First-principles data

1. C6H4O2NI (P21): r2SCAN+rVV10 2p orbital population per C atom (occupied states) 2.7, occupied C 2p band centre relative to the VBM -4.50 eV, 1s orbital population per H atom (occupied states) 0.7, occupied H 1s band centre relative to the VBM -5.58 eV, 2p orbital population per O atom (occupied states) 4.3, occupied O 2p band centre relative to the VBM -3.40 eV
2. tellurium trioxide (P6322): DFT (r2SCAN) electric field gradient Vzz at Te -4.92 ×10²¹ V/m², Te quadrupolar asymmetry parameter ηQ 0.00, electric field gradient Vzz at O 16.9 ×10²¹ V/m², O quadrupolar asymmetry parameter ηQ 0.58, O NQCC (absolute value) 10.5 MHz, highest O NQR frequency 2.97 MHz
3. P4N4F8 (P21/c): DFT (r2SCAN) bandgap (r2SCAN, SOC not included) 6.10 eV
4. C14H8O3 (P21212): r2SCAN+rVV10 shortest C–H distance 1.08 Å, shortest C–O distance 1.20 Å, smallest carbon–carbon separation d_min 1.38 Å
5. MnIr6Ga5 (Immm): DFT (r2SCAN) 3d orbital population per Mn atom (occupied states) 5.5, occupied Mn 3d band center relative to the Fermi level -3.19 eV, 5d orbital population per Ir atom (occupied states) 8.1, occupied Ir 5d band center relative to the Fermi level -3.60 eV, 4s orbital population per Ga atom (occupied states) 1.0, occupied Ga 4s band center relative to the Fermi level -8.72 eV
6. K3Al2Sb3 (Cmcm): r2SCAN+rVV10 electric field gradient Vzz at Al -2.09 ×10²¹ V/m², Al quadrupolar asymmetry parameter ηQ 0.56, Al NQCC (absolute value) 7.41 MHz, highest Al NQR frequency 2.11 MHz
7. RbNiIO6 (P312): DFT (r2SCAN) electric field gradient Vzz at O -14.1 ×10²¹ V/m², O quadrupolar asymmetry parameter ηQ 0.72, O NQCC (absolute value) 8.72 MHz, highest O NQR frequency 2.42 MHz
8. Cd4CrPaO8 (R3m): r2SCAN+U magnetization M 0.00 μB/atom
9. TiCo4In (F-43m): DFT (r2SCAN) ε′(633 nm) -4.9, ε″(633 nm) 26
10. Ba2Rh3PdSb4 (P-4m2): DFT (r2SCAN) spectral width of the hyperbolic regime 0.00 eV, ⟨ε2^inter⟩ (800–2500 nm) 32
11. MgHf3Co4 (R-3m): DFT (r2SCAN) plasma energy 3.90 eV, Fermi velocity vF (rms) 5.12 ×10⁵ m/s, figure of merit ρ0λ 17.2 ×10⁻¹⁶ Ω m², minimum plasma frequency 3.84 eV, maximum plasma energy ħω_p 3.94 eV, resistivity scaling figure of merit ρλ for the best axis 17.0 ×10⁻¹⁶ Ω m²
12. BaYCuS3 (P21/m): DFT (r2SCAN) bulk modulus B0 57 GPa
13. InGa2N3 (Cc): DFT (r2SCAN) 5s orbital population per In atom (occupied states) 0.8, occupied In 5s band centre relative to the VBM -5.65 eV, 5p orbital population per In atom (occupied states) 1.0, occupied In 5p band centre relative to the VBM -2.97 eV, 4s orbital population per Ga atom (occupied states) 0.8, occupied Ga 4s band centre relative to the VBM -7.26 eV
14. Cs2LiF3 (C2/m): DFT (r2SCAN) me* 0.48 m_e
15. NiGe2P3 (Imm2): DFT (r2SCAN) ε′(633 nm) 13, ε″(633 nm) 11
16. Ca5CuZn4 (P4/mmm): DFT (r2SCAN) plasma energy 5.61 eV, Fermi velocity vF (rms) 6.59 ×10⁵ m/s, figure of merit ρ0λ 11.5 ×10⁻¹⁶ Ω m², minimum plasma frequency 5.36 eV, maximum plasma energy ħω_p 5.73 eV, resistivity scaling figure of merit ρλ for the best axis 10.8 ×10⁻¹⁶ Ω m²